First-principles data

Crystal  Symmetry  System  Method  Remark  Theoretical Eg (direct) [eV]
In2Ga2AlN5  #20  -  revPBE+D3(BJ)  -  0.722
Hf2N2O  #44  -  HSE06 hybrid DFT  -  4.292
CdGeSb2Se5  #156  -1% biaxial strain parallel to (0001)  HSE06@PBE  doubtful: the step to a band edge, which was taken from another method's bands, may not hold here  0.550
InAlO3  R3c  -  RPBE  -  2.576
Y2Ge2S5  -  sheet  DFT (PBE)  -  1.084
wurtzite CuH  -  -  PBE+D3(BJ)  -  1.479
MoSSe  #187  under uniaxial strain of +3% in the [11-20] direction  HSE06@PBE  -  1.267
AlIn3N4  #215  -  r2SCAN meta-GGA  -  0.786
WSeTe  #187  (0001) plane strained biaxially by +1.5%, remaining dimensions unchanged  r²SCAN+D3(BJ)  -  0.435
SnPbS4  #156  -  GW (G₀W₀@PBE)  -  1.103
Ca3SiSe  #74  -1% biaxial strain parallel to (001)  r2SCAN meta-GGA  -  0.650
H4ScNF4  #140  under 2 GPa pressure  r²SCAN+D3(BJ)  -  6.849